Calculations on an isolated sheet of γ-indium(II) selenide (R3m) (layer count 2) with PET-OMAD-S+D3(BJ) (machine-learned potential) yield a cleavage energy of 0.5 J/m2.